Simulation summary

## Ta4FeCu (space group P4/mcc, no. 124), Al_{Fe}, 1 in 4
r2SCAN meta-GGA results
DOS near EF (about ±0.4 eV): 0.934 states/eV per atom

## Sr2Ni3 (1 1 0) (space group Cmce, no. 64), 6.7 Å film
mBEEF results
DOS near EF (about ±0.4 eV): 0.973 states/eV per atom

## orthorhombic CaVO3, Au_{V}, 1 in 8
DFT (PBEsol) results
DOS near EF (about ±0.4 eV): 0.307 states/eV per atom

## Sc3PtGa2Al3 (space group P-62m, no. 189)
DFT (PBEsol) results
DOS near EF (about ±0.4 eV): 0.293 states/eV per atom

## Ni5InTe (space group P4/mmm), neutral H interstitial, 28-atom cell
DFT-LDA results
DOS near EF (about ±0.4 eV): 0.633 states/eV per atom

## CaCu5-type YbNi5, Pt_{Ni} (8-fold site), 1 in 30
DFT (PBEsol) results
remark: doubtful
DOS near EF (about ±0.4 eV): 2.817 states/eV per atom
total spin magnetic moment of the cell: 13.36 μB

## Ag3TeS3 (space group P2_1/m, no. 11)
r2SCAN+SOC results
DOS near EF (about ±0.4 eV): 0.207 states/eV per atom

## Ba2Nb5O9 (space group P4/mmm, no. 123), C_{O} (site 1 of 4), 1 in 18
r2SCAN meta-GGA results
DOS near EF (about ±0.4 eV): 0.253 states/eV per atom

## BaGa3Al4 (space group P4/mmm, no. 123), Ca_{Ba}, 1 in 4
r2SCAN meta-GGA results
DOS near EF (about ±0.4 eV): 0.240 states/eV per atom

## MgIr2In (space group P4/mmm), neutral Ir-on-Mg antisite, 32-atom cell
v2-sregTM results
DOS near EF (about ±0.4 eV): 0.396 states/eV per atom

## L21 FeCo2Ga, Ta_{Ga}, 1 in 8
DFT-LDA results
DOS near EF (about ±0.4 eV): 0.878 states/eV per atom
spin polarization near the Fermi level: -48.40 %
total spin magnetic moment of the cell: 38.67 μB
largest atomic spin magnetic moment: 2.653 μB

## ordered HfNbS2.5Te1.5 (space group Pm, no. 6)
HSE06+D3(BJ) results
DOS near EF (about ±0.4 eV): 0.379 states/eV per atom

## TiTaCr4 (space group F-43m, no. 216)
AM05 results
DOS near EF (about ±0.4 eV): 0.801 states/eV per atom

## HfRh6Ge3P (space group P-6m2, no. 187), As_{Ge}, 1 in 9
HSE06 hybrid DFT results
DOS near EF (about ±0.4 eV): 0.337 states/eV per atom

## WCrB2 (1 1 0) (space group I4_1md, no. 109), 4.3 Å film
HISS results
DOS near EF (about ±0.4 eV): 0.313 states/eV per atom

## Pt2AgB (space group P2_1/m, no. 11)
r2SCAN meta-GGA results
DOS near EF (about ±0.4 eV): 0.245 states/eV per atom